Computed values

| formula | symmetry | case | functional | band gap of the bands used, in HSE06 with spin-orbit coupling [eV] |
|---|---|---|---|---|
| InS | Pbca | temperature: 600, bands: hse06, carriers: holes, doping: 19 | r²SCAN's bands fitted to HSE06's (with spin-orbit coupling) | 2.65 |
| Ge2As2Se | Cmc21 | temperature: 600, bands: hse06, carriers: electrons, doping: 19 | r²SCAN's bands fitted to HSE06's (with spin-orbit coupling) | 0.66 |